Computed values

Rb2Ag2HfS4 [No. 21]
functional: DFT-PBEsol
volume: 26 Å³ per atom

Gd3RhZn2 [No. 123]
functional: DFT-r2SCAN
elastic constant C13: 57.46 GPa
elastic constant C33: 92.52 GPa
elastic constant C44: 27.98 GPa
largest spin moment on one atom: 7.360 μB
Poisson's ratio (Hill average): 0.329
longitudinal speed of sound in a polycrystal: 3.547 km/s

ZrSnSeTe3 [No. 156]
functional: rVV10
remark: without LO-TO splitting
highest zone-center phonon frequency: 223 cm⁻¹

Ti2Pd2GeSi [No. 160]
functional: DFT-PBEsol
volume: 17 Å³ per atom